Simulation summary

## Mg<sub>5</sub>Ga<sub>3</sub> (#12)
DFT (r2SCAN) results
net spin moment: 0.00 μB/atom

## K<sub>2</sub>Pd<sub>5</sub>Se<sub>6</sub> (#164)
DFT (r2SCAN) results
net spin moment: 0.00 μB/atom

## CaHgPb<sub>2</sub> (#123)
DFT (r2SCAN) results
net spin moment: 0.00 μB/atom

## CuMgAsSe4 (I-4)
r2SCAN+rVV10 results
net spin moment: 0.00 μB/atom

## YGe<sub>3</sub> (#63)
r2SCAN+rVV10 results
net spin moment: 0.00 μB/atom

## Ce<sub>5</sub>Sm<sub>2</sub>O<sub>13</sub> (#160)
DFT (r2SCAN) results
remark: 4f moments left out
net spin moment: 0.00 μB/atom

## PaRu<sub>2</sub>P<sub>2</sub> (#164)
DFT (r2SCAN) results
net spin moment: 0.00 μB/atom

## Li<sub>2</sub>MgH<sub>4</sub> (#227)
DFT (r2SCAN) results
net spin moment: 0.00 μB/atom

## RbNaPdP<sub>2</sub> (#63)
DFT (r2SCAN) results
net spin moment: 0.00 μB/atom

## PtGeSe (Pca21)
r2SCAN+rVV10 results
net spin moment: 0.00 μB/atom

## Sc<sub>2</sub>TiTc<sub>3</sub> (#164)
DFT-PBEsol results
net spin moment: 0.00 μB/atom

## LiMnAs (P4/nmm)
r2SCAN+rVV10 results
net spin moment: 0.00 μB/atom